Calculated properties

m-hafnium(IV) oxide, complex formed by a vacant O site and a Zr-on-Hf substitution (Va_O–Zr_Hf), charge +1, spin 1/2, on the O site with 3 Hf at a mean 2.08 Å, about C1 symmetry, nucleus: O with 4 Hf at 2.11 to 2.31 Å, 4.39 Å from the atom with the most spin by DD-PBE0 on HSE06 geometries → isotropic part of the ¹⁷O hyperfine tensor -12.1 MHz, ¹⁷O dipolar hyperfine coupling T (A∥ = a_iso + 2T) -4.19 MHz, quadrupolar coupling constant χ of oxygen-17 -0.75 MHz, Voronoi atomic spin population ρ 0.065 electrons
amorphous Ru36Mo54N10, melt-quenched, atoms at rest by PBEsol + Kubo-Greenwood (remark: the same calculation in r2SCAN missed its lab check on glasses; a learned potential made the glass) → ρ_0 112 μΩ-cm
monoclinic HfO2 (P21/c) with compensating vacancies on 1.56% of the O sites and 6.25 cat.% La successively filling adjacent cation planes perpendicular to the b axis of the polar phase, fully relaxed Hf30La2O63 supercell by HSE06 on r2SCAN+rVV10 geometries (remark: not checked against measurements) → highest occupied energy level vs. that of the polar Pca2_1 polymorph, aligned on the anions -0.08 eV, anion-aligned conduction band edge, with the polar Pca21 phase's conduction band edge as zero -0.03 eV
ferroelectric o-phase (Pca21) ZrO2 (001) layer between two grounded W (110) contacts, 8 cation planes thick, bcc W strained to fit the film, abrupt single-domain model, polarization counted from cubic fluorite, with 1/2 O added for each outermost cation at its top interface, at the top electrode by r2SCAN+rVV10 (remark: this method missed its lab check; includes any change in the interface's bonding) → Δφ_Bn on switching P from pointing toward the electrode to pointing away from it 0.26 eV, effective screening length of the metal–ferroelectric interface 0.021 Å
amorphous In-Zn oxide (In:Zn = 1:2), O atom (neighbours In at 2.12 Å (which has 6 O), In at 2.18 Å (6 O), Zn at 2.20 Å (5 O), In at 2.28 Å (5 O)), defect-free, quenched sample 6, 1 eV broadening, energy scale calibrated to ZnO's measured peak by r2SCAN with half a core hole (remark: not checked against measurements; a learned potential made the glass) → O K-edge XAS peak cross-section (1st of 4 peaks) 1.05 Mb, O K-edge XAS peak cross-section (peak 2 of 4) 0.81 Mb, O K-edge XANES intensity at the top of peak 3 of 4 (as a cross section) 0.95 Mb, σ_abs at the 4th of 4 O K-edge maxima 0.47 Mb
2H-WS2 in P63/mmc, N on S's site next to a vacancy of S, 2H polytype, at the measured lattice, charge -1, C1 symmetry, local vibrational mode: the 4th highest of 4, mostly of atoms other than the defect's N, in a phonon gap by r2SCAN → fraction of the mode's kinetic energy on a W atom 2.02 Å from the defect's N atom 0.34, fraction of the mode's kinetic energy on a W atom 1.99 Å from the defect's N atom 0.28, fraction of the mode's kinetic energy on a W atom 2.05 Å from the defect's N atom 0.22
SiHI2–H bond-breaking step SiH2I2* → SiHI2* + H* on Si-terminated t-MoSi2(112) with 9.7 CO nm⁻² preadsorbed, periodic surface cell of 1.24 square nanometres by optB88-vdW//rev-vdW-DF2 (remark: the same calculation in rev-vdW-DF2 missed its lab check on clean surfaces' barriers; the surface itself rearranges; the layer rearranges into a lower form than its reference; an adsorbed state may be short-lived; the layer has a lower arrangement that the search missed; counts from the reactant's rearranged layer; the top may be too high, as its layer is in a higher form than the reactant's; may include a further rebuilding of the surface) → intrinsic activation energy of the surface step, from the adsorbed reactant 3.83 eV
unsupported 6-cation-layer (111) slab cleaved from ferroelectric o-ZrO2 (Pca21), polar c axis, 1×2 cell, 2 OH⁻ on the P+ face and 2 H⁺ on the P− face, 2 La_Zr + 1 V_O per 92 Å² cell, La in the outermost cation layer of the P− face by PBEsol on r2SCAN+rVV10 geometries (remark: not checked against measurements; includes a lasting rearrangement of the host; sensitive to the arrangement of H) → change in vacuum-level offset upon doping (positive-polarization face minus negative-polarization face) 0.55 eV
hydroxylated monoclinic ZrO2(-111), with 4.5 bridging OH per nm², surface Zr atom (bonded to 7 O and H; 1.7 Å below the adsorbate-free surface's top heavy atom) beside intact adsorbed trisilylamine, coverage 0.75 per nm² by PBEsol ΔSCF on r2SCAN+rVV10 geometries (remark: its lab check passed, but had no case like this; less sure for a transition metal in a compound) → binding energy offset of the zirconium 3d5/2 photoemission peak from the substrate's own peak 0.08 eV
the reaction SiH(CH3)3* → SiH(CH3)2* + CH3* on Ir(111) precovered with 2.5 Me-amd per nm², 1.61 nm² cell, Me-amd: N,N'-dimethylacetamidinate by harmonic transition-state theory on RPBE//rev-vdW-DF2 (remark: may be too fast, as any rise to the separated fragments isn't counted; the reactant is unbound in this method, so this means little) → log10 k_f(200 °C) in s⁻¹ -19.0, log10 k_f(300 °C) in s⁻¹ -13.7, log10 k_f(400 °C) in s⁻¹ -10.1
OH-terminated α-cristobalite SiO2(101) with 4.9 single Si-OH groups per nm², band of the bend of OH bonded to Hf and Si (the lower in wavenumber of 2 such; one mode per cell) at the reacting site before the step Hf-O-H* + TiCl4 → Hf-O-TiCl3* + HCl (earlier: HfCl4 binds at O-H and loses Cl as HCl, then H2O replaces the grafted group's Cl with OH, releasing HCl (three times)), slab model with a cell area of 1.6 nm² by rev-vdW-DF2 (remark: not checked against measurements; less sure, as it couples to atoms that were held) → out-of-plane IR intensity per cell 22 km/mol
β-gallium sesquioxide, Cd-on-Ga substitution (Cd_Ga), charge +1, spin 1, on the Ga site with 6 O at a mean 2.00 Å, about Cs symmetry, nucleus: Ga with 4 O at 1.82 to 1.89 Å, 3.33 Å from the atom with the most spin by HSE06 (remark: the isotropic part lacks core polarization) → principal value of A(⁶⁹Ga) closest to zero -15.3 MHz, intermediate-magnitude principal value of the ⁶⁹Ga hyperfine tensor -16.3 MHz, ⁶⁹Ga A-tensor eigenvalue of largest magnitude -16.4 MHz
carbon in Fd-3m, Pd on a lattice site (Pd_C), total magnetization (μB): 0 for q = +2, 1 for q = +1 by HISS (remark: such values missed their lab check) → energy released on relaxing charge state +2 from the equilibrium geometry of charge state +1 to its own 0.30 eV, Huang–Rhys factor in charge state +2, starting from the geometry of charge state +1 8.3, 1D effective phonon energy ħΩ, charge +2, +2/+1 CCD 36 meV, energy released on relaxing charge state +1 from the equilibrium geometry of charge state +2 to its own 0.32 eV, Huang–Rhys factor in charge state +1, starting from the geometry of charge state +2 8.6, 1D effective phonon energy ħΩ, charge +1, +2/+1 CCD 37 meV
amorphous ternary oxide containing indium and gallium in a mole ratio of 1 to 2, Ga atom (bonded to 4 O; to 5 O without the defect; 2.02 Å from the defect) at an O vacancy (charge +2; the missing O was bonded to 1 In and 2 Ga; nearest metals Ga at 2.0 Å, Ga at 2.3 Å, In at 2.5 Å, Ga at 2.9 Å and Ga at 3.1 Å) by r2SCAN (remark: not checked against measurements; a learned potential made the glass; without the cell's charged background, about 0.2 eV higher per unit of positive charge; with the core hole its sign may differ) → initial-state chemical shift of the Ga 1s binding energy from its mean in the defect-free film 0.52 eV, Ga 1s binding energy shift in the initial-state approximation, relative to the same atom without the defect 0.41 eV
Ni5Al3 in Cmmm, O at a vacancy of Ni near Ni on Al's site, replacing one 2b Al atom, with the a axis shorter than b by PBEsol (remark: not checked against measurements; probably only metastable against splitting into two defects; it's magnetic in only some functionals) → formation energy relative to that of off-center O on Al's site, at the 2b Al site -0.65 eV
H_i in a-In-Sb-O (In:Sb = 5:1), mean across sites by r2SCAN (remark: a learned potential made the glass; not checked against measurements; leaves out levels buried in the valence band, so may be too shallow; some of its traps are shallow in r2SCAN, and may ionise in a larger cell) → filled defect level E_d − E_CBM (Kohn-Sham), charge -1, as a hydroxyl beside two trapped electrons -0.16 eV
clean TiN(100) surface, Co atom (bonded to 3 C and H, and to N of the surface) of intact adsorbed CoCp(CO)2, adsorption density 0.86 nm⁻² by r2SCAN ΔSCF on r2SCAN+rVV10 geometries (remark: not checked against measurements; partly dissociated, with a bond stretched by over 18%; less sure for a transition metal in a compound) → core-level Co 2p3/2 binding-energy shift (relative to Co bonded to 7 C in gaseous CoCp(CO)2, after adding the adsorbate-free surface's work function) -4.51 eV, initial-state part of the Co 2p3/2 shift (relative to Co bonded to 7 C in gaseous CoCp(CO)2, after adding the adsorbate-free surface's work function) -1.59 eV, final-state (screening) part of the Co 2p3/2 shift (relative to Co bonded to 7 C in gaseous CoCp(CO)2, after adding the adsorbate-free surface's work function) -2.92 eV
the aqueous half-reaction [PtCl2(OH)2(H2O)2] + 2 e⁻ ⇌ [PtCl2(OH)2]²⁻ + 2 H2O by r2SCAN-D4/SMD//B3LYP-D4 with no outer waters and a literature proton hydration energy (remark: the same calculation in ωB97M-V/SMD missed its lab check; the method's mean absolute error on like measurements is 0.26 V) → E° vs SHE 0.47 V
scandium trialuminide in Pm-3m, Re-on-Sc substitution (Re_Sc) by optB86b-vdW on r2SCAN geometries (remark: not checked against measurements) → Re impurity formation energy, referenced to bulk Re and bulk Sc 2.64 eV
amorphous In-Ga-Zn oxide (In:Ga:Zn = 5:1:3), Zn atom (neighbours O at 1.94, 1.95 and 1.97 Å; H at 1.66 Å; nearest metal Zn at 2.77 Å; 1.66 Å from the defect) at an O vacancy holding two H (charge 0; as two H on metals; the missing O was bonded to 2 In and 2 Zn; nearest metals In at 2.1 Å, Zn at 2.3 Å, In at 2.4 Å, Zn at 2.6 Å and Zn at 3.7 Å) by r2SCAN (remark: not checked against measurements; a learned potential made the glass; with the core hole its sign may differ) → initial-state chemical shift of the Zn 1s binding energy from its mean in the defect-free film 0.63 eV, Zn 1s binding energy shift in the initial-state approximation, relative to the same atom without the defect 0.75 eV
gas-phase protolysis MnCp2 + HBr → MnCpBr + CpH by ωB97X-D3(BJ) (remark: a ground state's spin is unsure) → R_Mn–C (reacting bond in reactant 1) 2.39 Å, Mn-C Mayer BO (reacting bond, reactant 1) 1.41, Mn partial charge in the first reactant (Hirshfeld scheme) 0.37 e
gaseous WF5Cl, name: chloropentafluorotungsten by binary-encounter-Bethe (BEB) theory on G0W0 levels//ωB97X-D3(BJ) (remark: not checked against measurements) → peak electron-impact TICS 12.5 Å², energy of the electron-impact ionisation cross-section maximum 105 eV
(0001)-oriented α-Al2O3 with its surface hydroxylated to 15.3 bridging OH per nm², surface O atom (bonded to H and 2 Al, and to Ni of the adsorbate; donating 2 H bonds to O; 0.1 Å above the adsorbate-free surface's top heavy atom) beside the adsorbed product of the step Ni(CO)4 → Ni(CO)3* + CO, adsorption density 0.73 nm⁻² by r2SCAN+rVV10 (remark: the product may have lower forms) → interatomic distance between bonded O and H atoms 0.98 Å, min. O-Al bond distance 1.86 Å, longest O–Al bond 2.02 Å, surface–adsorbate O–Ni bond length 2.12 Å, min. donated HB length (H···O) 2.03 Å
W(110)-(2×1)-O with O in threefold hollows at half-monolayer coverage, band of the symmetric C-H stretch of CH3 bonded to N (one mode per cell) at the reacting site after the step SiMe3(NMe2) → SiMe3* + NMe2*, slab model with a cell area of 1.1 nm² by r2SCAN+rVV10 (remark: not checked against measurements; the product may have lower forms) → out-of-plane IR intensity per cell 5.0 km/mol
wurtzite GaN in P63mc, Li on Ga's site next to interstitial Li, in its lowest form at each charge by r2SCAN (remark: not checked against measurements) → relaxation volume at charge -1, Fermi level at the top of the valence band 3.8 Å3, V_rel (q = -1, E_F = CBM) -1.9 Å3, biaxial strain coefficient of the formation energy ((001) plane, tensile strain positive) in charge state -1, Fermi energy at the valence-band maximum -74 meV/%, rate of change of the formation energy with uniaxial-stress tensile strain along [100], q = -1, Fermi energy at the valence band edge, lowest value over orientations -34 meV/%, maximum strain derivative of the defect formation energy over orientations, uniaxial tension along [100], charge state -1, Fermi level at the VBM -6 meV/%
zirconium solute at the Σ11[1-10](332) symmetrical tilt grain boundary in face-centered cubic copper, 1 solute atom per 1.20 nm² by RPBE (remark: only its sign in r2SCAN was checked against measurements) → change in ideal work of separation per segregant atom, Rice-Wang thermodynamic model, segregant at its most favourable site on either fracture surface (negative if embrittling) 0.54 eV
the aqueous oxidation of the In-P bond of In(OH)2(H2O)-PH2 (a cluster model of InP) by H2O2, 2 further explicit waters, etchant at 1 mol/L, multistep oxidation by ωB97M-V/SMD//B3LYP-D4 (remark: this method missed its lab check; probably too high, as this functional overestimates saddles with a long O-O bond; includes the metal's uptake of water; the metal may hold too few waters) → Gibbs energy of the first transition state relative to the separated reactants (P-O forms, O-O breaks and H transfer, 25 °C) 112.3 kJ/mol
disilicon dinitride oxide, recoil event initiated on the nitrogen sublattice, sinoite phase, lattice parameters c < b < a, knock-on atom bound to 3 Si, supercell of 200 atoms at 0 K, launched with 20.6 eV in the [0.24 -0.08 -1] direction, 35° from head-on toward a bonded neighbour, Si atom 1.4 Å ahead and 1.0 Å off the launch line, single run by r2SCAN molecular dynamics → excess potential energy over the defect-free crystal at t = 2.67 fs 3.56 eV, excess potential energy over the defect-free crystal at t = 4.02 fs 7.17 eV, excess potential energy over the defect-free crystal at t = 5.46 fs 8.82 eV, excess potential energy over the defect-free crystal at t = 7.99 fs 7.07 eV, excess potential energy over the defect-free crystal at t = 11.83 fs 9.30 eV, excess potential energy over the defect-free crystal at t = 17.1 fs 13.27 eV
polar orthorhombic (Pca21) Hf0.5Zr0.5O2 with Ge on 6.25% of the cation sites and Ti on 6.25% of the cation sites, stress-free, one quasi-random Hf14Zr14Ge2Ti2O64 cell, uniform polarization reversal with oxygen crossing the cation planes, through Pbcm by r2SCAN+rVV10 (remark: this method missed its lab check; real films switch at far lower fields) → E_c,int from the path's maximum slope, forward direction 16.1 MV/cm, homogeneous-switching coercive field from the path's steepest slope, backward 16.1 MV/cm
vacant N site near the junction of Si3N4 with the (001) surface of Si, 2.1 Å into the a-Si3N4 layer from interface 1, bonded to 3 Si, E_F at E_V(Si), reference: N2 molecules by HISS (remark: one site in one model; a lower state of another sort isn't counted; not checked against measurements) → formation energy, charge state +1 3.48 eV
gaseous RhCp(CO)(CNMe), name: carbonyl(cyclopentadienyl)(methyl isocyanide)rhodium by G0W0@ωB97X-D3(BJ)//ωB97X-D3(BJ) (remark: not checked against measurements) → binding energy of occupied level 7, counted from the highest, with levels of like energy grouped 12.7 eV, binding energy of occupied level 8, counted from the highest, with levels of like energy grouped 12.8 eV, binding energy of occupied level 9, counted from the highest, with levels of like energy grouped 13.3 eV, binding energy of occupied level 10, counted from the highest, with levels of like energy grouped 13.8 eV, binding energy of occupied level 11, counted from the highest, with levels of like energy grouped 14.6 eV, binding energy of occupied level 12, counted from the highest, with levels of like energy grouped 14.8 eV
3R-MoS2 in R3m, vanadium (V, which isn't a vacancy) on Mo's site, with the pure elements as reservoirs by HSE06 (remark: a hybrid suits this metal reservoir poorly; not checked against measurements) → formation energy with the Fermi level at midgap -0.60 eV, defect charge state q (E_F at midgap) -1 e, formation energy in the -1 charge state with the Fermi level at the valence band maximum 0.05 eV